Computed values

| Formula | Symmetry | System | Method | Remark | Result |
|---|---|---|---|---|---|
| Au7 Cu1 | Fm-3m | Zn_Cu, 1 of 4 replaced | PBE | - | lattice parameter a 8.223 angstrom; doped-site bond distance d_avg, averaged over the 12 nearest neighbours 2.920 angstrom; volumetric strain based on volume per atom 0.331 % |
| TaZrS4 | P2/m | neutral S vacancy (next to 1 Ta and 2 Zr), 24-atom cell, from the pure elements | r²SCAN+D3(BJ) | - | defect formation enthalpy ΔHf 3.65 eV |
| Al3 As1 Sb2(010) | Imm2 | 6.3 Å slab | PBEsol | doubtful: the gap is so narrow that the bands may be crossed or inverted | computed Eg 0.05 eV |
| Ba4 Br1 Cl1 F4 I2 | I4mm | - | PBE | doubtful: it includes the strain energy of another functional's geometry | energy of mixing ΔE_mix (reference states: Ba2F2BrI and Ba2F2ClI, both in space group P4mm) 0.854 meV/atom |
| ZrSnS4 | P2/m | sheet, 1 layer | LDA | doubtful: the gap is so narrow that the bands may be crossed or inverted | computed Eg 0.06 eV |
| Se1 Zn1 | - | (10-10) thin film, t ≈ 10 Å, outermost Se atoms replaced with Te | PBE | - | IP 4.79 eV |
| ordered AlP0.75As0.25 | Cm | neutral V_Al (site 2 of 4), 32-site supercell, all Δμ = 0 relative to the elemental phases | PET-OMat-S+D3(BJ) (machine-learned potential) | - | defect formation enthalpy ΔHf 5.35 eV |
| S1 Se1 Zr1 | P-3m1 | two-dimensional structure, thickness of 3 layers | PBE | doubtful | electron affinity χ 5.69 eV |
| Hf1 Si8 Ti2 Zr1 | Cm | - | r2SCAN | - | lattice parameter a 7.197 angstrom; unit-cell edge length b 7.216 angstrom; c 7.312 angstrom |
| brucite MgH2O2 | - | two-dimensional structure, thickness of 2 layers | r²SCAN+D3(BJ) | - | direction-averaged hole mass mh (harmonic mean) 1.069 mₑ |
| Al4 Co1 Ru1(11-20) | R-3m | 6.1 Å slab | PBE | - | E_vac − EF 4.33 eV |
| hexagonal Gd2O3 | P-3m1 | (0001) surface, 17.5 Å film | PBE | - | net magnetic moment μ 2.80 μB/atom |